Simulation summary

AlB2-type YSi2(10-11)/monoclinic Ta2O5(100) was studied in r2SCAN+rVV10 with HSE06 band edges (remark: this method failed a lab check: a barrier's change between two metals on one substrate), where its n-SBH equals 0.31 eV and its p-SBH equals 4.37 eV. Within r2SCAN+rVV10, a film of Au(111) on RuO2(101) is found to have a W_sep of 1.08 J/m^2, a min(W_sep, 2γ_metal) of 1.08 J/m^2, an equilibrium wetting angle θ_eq of 97 ° and an interfacial distance of 2.09 Å.